First-principles data

Mo4CP [I422, no. 97] by AM05 (remark: doubtful: it includes the strain energy of another functional's geometry) → alloy formation enthalpy from the I4/mcm parent compounds Mo2P and Mo2C 126.1 meV atom⁻¹